Simulation summary

When crystalline OsOF5 (molecular crystal, P n a 2₁, 4 formula units in the unit cell) is calculated with rev-vdW-DF2 (remark: this method missed its lab check on differences between like compounds; this functional's sublimation energies depend on the pseudopotentials), the static energy of sublimation ΔE_sub, phonons and molecular vibrations excluded is 47.0 kJ mol⁻¹, the latent heat of sublimation at 298 K is 41.9 kJ mol⁻¹, the E(unrelaxed isolated molecule) − E(crystal per molecule) is 47.4 kJ mol⁻¹ and the conformational energy change from the in-crystal to the relaxed gas-phase geometry is -0.4 kJ mol⁻¹. When cation-anion co-doped m-HfO2 (P21/c), La on 6.25% of cation sites, H on 3.12% of anion sites (zero external stress, random alloy modelled by one Hf30La2O62H2 SQS) is calculated with HSE06 on r²SCAN+rVV10 geometries (remark: not checked against measurements), the ΔE relative to the polar Pca2_1 phase is -39.7 meV per formula unit. We ran DFT-PBEsol on NaCl-type BaO with 2 Ca substituted for Ba per 16 formula units (one quasi-random cell, stress-free, space group Fmm2, pseudocubic axes a ≤ b ≤ c) (remark: not checked against measurements; functionals disagree on whether it's polar; includes local shifts around the defects) and found that its mean Ba polar displacement along the a axis is 0.000 angstrom, its average Ba polar off-centering along b is 0.000 angstrom and its site-averaged Ba polar displacement δc is 0.119 angstrom. We ran DFT-r2SCAN on a Ga atom (neighbours O at 1.85, 1.90, 2.04, 2.30 and 2.32 Å; H at 1.62 Å; nearest metal In at 2.96 Å; 1.62 Å from the defect) at interstitial H (charge -1; as H on metal; nearest metals Ga at 1.6 Å, In at 2.1 Å, Ga at 2.8 Å, Ga at 2.8 Å and Ga at 2.8 Å) in amorphous In-Ga mixed oxide with a molar In-to-Ga ratio of 1:2 (remark: such values missed their lab check; a learned potential made the glass; usually not the lowest form at this charge) and found that its nuclear quadrupole coupling constant C_Q of ⁷¹Ga is -32.0 MHz and its EFG asymmetry parameter η is 0.66. We ran transition-state theory on PBEsol with r²SCAN+rVV10's prefactor on a single Al adatom at an Mg-substituted B-type step of Al(111), with every second edge atom replaced by Mg (remark: the same calculation in r2SCAN+rVV10 missed its lab check on barriers; the added element's arrangement is assumed; only a scale, as the barrier is under 3 kT) and found that its terrace site-to-site jump frequency per path at 25 °C is 1.2e+11 s⁻¹, its terrace site-to-site jump frequency per path at 100 °C is 2.2e+11 s⁻¹, its terrace site-to-site jump frequency per path at 250 °C is 4.3e+11 s⁻¹ and its terrace site-to-site jump frequency per path at 400 °C is 6.2e+11 s⁻¹. When Ru_Ge in diamond-cubic germanium (at the measured lattice, charge -1, spin 1/2, about C3v symmetry, nucleus: Ge with 4 Ge at 2.44 to 2.45 Å, 8.08 Å from the atom with the most spin, mean of 3 alike) is calculated with r²SCAN on HSE06 geometries (remark: sensitive to the k-mesh), the net spin within the atom's Voronoi cell is 0.009 electrons. When a surface O atom (bonded to H and Si, and to Co of the adsorbate; donating an H bond to O; 0.1 Å below the adsorbate-free surface's top heavy atom) beside the adsorbed product of the step O-Co(C5H5)* + H2S → O-Co(SH)* + CpH (earlier: CoCp2 binds at O-H and loses Cp as CpH) on (101) surface of α-cristobalite SiO2 with a single-silanol density of 4.9 nm⁻² (0.61 nm⁻² coverage) is calculated with PBEsol ΔSCF on r²SCAN+rVV10 geometries (remark: its lab check passed, but had no case like this; the product may have lower forms), the O 1s BE (vs. E_vac of the adsorbate-free surface, one-point calibration to experiment) is 539.23 eV and the O 1s binding energy shift relative to the substrate peak is 1.29 eV. We ran HISS on regular silicon-oxygen bond near the interface of amorphous Al2O3 on amorphous SiO2 (0.4 Å into the amorphous Al2O3 from interface 1, total charge 0, reaction: Si-O + HF → Si-F + H-O) (remark: one path at one site in one model; an end point may not be fully relaxed; not checked against measurements) and found that its transition-state energy relative to the isolated neutral site and gas-phase HF is 1.74 eV and its ΔEFS vs. neutral site + HF(g) is 0.90 eV. We ran DD-r²SCAN on Pt_Al in α-aluminium oxide [R-3c, No. 167] (lowest-energy configuration for each charge state) (remark: not checked against measurements) and found that its V_rel (q = 0) is 8.9 Å³. We ran r²SCAN on HSE06 geometries on Mg on B's site next to Mg on B's site in BN [F-43m] (charge -1, spin 1/2, about C2v symmetry) and found that its net spin magnetization summed over all B sites is -0.03 electrons, its net spin magnetization summed over all Mg sites is 0.03 electrons and its net spin magnetization summed over all N sites is 1.00 electrons. We ran rev-vdW-DF2//r²SCAN+rVV10 on W(NtBu)2(NMe2)2 adsorbed on Si(100)-(2×1), with one F on each dimer atom (molecular adsorbate, areal density 0.42 nm⁻²) (remark: not checked against measurements; at best metastable, as a reacted form is lower in r2SCAN+rVV10) and found that its adsorption energy E_ads (negative = exothermic) is -0.85 eV. We ran DFT-r2SCAN on N on O's site next to W on In's site in bixbyite In2O3 [Ia-3] (charge +2, C1 symmetry, local vibrational mode: the 5th highest of 6, in a phonon gap) and found that its fraction of the mode's kinetic energy on one O atom 2.87 Å from the defect N atom is 0.19, its fraction of the mode's kinetic energy on a nearby O atom is 0.15, its KE(defect N)/KE(mode) is 0.12 and its fraction of the mode's kinetic energy on a W atom 1.80 Å from the defect's N atom is 0.06. When Ta on Ga's site in zinc-blende GaAs [F-43m] (charge 0, spin 1, about Td symmetry, nucleus: Ta with 4 As at 2.52 Å, part of the defect and with the most spin) is calculated with DD-PBE0 on HSE06 geometries, the net spin within the atom's Voronoi cell is 1.413 electrons. We ran BEEF-vdW on rev-vdW-DF2 geometries on an ordered monolayer of the amine C12H27N (R-NH2 → RNH2*, R = dodecyl) on bare rutile TiO2(110) (5.23 molecules per nm², 2 per cell) (remark: not checked against measurements; sensitive to the slab's thickness; not every molecule is bonded to the surface) and found that its monolayer formation energy per molecule from the uncoated substrate and the vapor (negative values favorable) is -1.47 eV. When an ordered monolayer of the carboxylic acid C8H8O2 (R-COOH → RCOO* + ½ H2, R = benzyl) on W(110) (clean surface) (4.72 molecules per square nanometre, with 2 in the computational cell) is calculated with BEEF-vdW on rev-vdW-DF2 geometries (remark: not checked against measurements; a carboxylate has bent over, and binds through its carbon too), the monolayer formation energy per molecule from the uncoated substrate and the vapor (negative values favorable) is -1.97 eV. When the Si-O bond-cleavage reaction of Si(C(CH3)3)(OH)2-OSiH3 with H3PO4 in aqueous medium (cluster model of low-k film or silane monolayer) (microsolvated by 3 extra waters, 1 mol/L etchant, associative route) is calculated with ωB97M-V/SMD//B3LYP-D4 (remark: this method missed its lab check), the electronic energy of INT3 (adduct) relative to the separated reactants is 11.3 kJ mol⁻¹, the electronic energy of the fourth transition state (Si–O bond breaking) with respect to the isolated reactants is 11.5 kJ mol⁻¹ and the electronic energy of the exit-channel complex relative to the separated-reactant asymptote is -40.3 kJ mol⁻¹.